| crystal | space group | system | method | remark | computed band gap [eV] | measured |
|---|---|---|---|---|---|---|
| Ge4SSe2Te | Pm | +0.5% biaxial strain in the (001) plane | HSE06@PBE | - | 1.15 | - |
| SnCdO₂ | P4/nmm, #129 | cell parameters taken from MgSnO₂ | r²SCAN+rVV10 | - | 0.00 | - |
| PtHfSi₂ | Pmn2₁, #31 | -3.6% equibiaxial strain in (001), other strain components zero | rev-vdW-DF2 | - | 0.00 | - |
| PbCr2GeO6 | P4mm | - | rev-vdW-DF2 | - | 0.00 | - |
| RbWP2F | P4/mmm | - | optB86b-vdW | - | 0.00 | - |
| Co₂Nb | P6₃/mmc, #194 | - | WC | - | 0.00 | Co2Nb (MgCu2 type, Fd-3m): band gap = 0 eV (a metal, no gap) |
| Al₂LuYO₆ | P-3m1, #164 | under 20 GPa | DFT (PBEsol) | doubtful | 4.19 | - |
| ZnInSiN₃ | Cc, #9 | - | GW (G0W0@PBE) | - | 2.65 | - |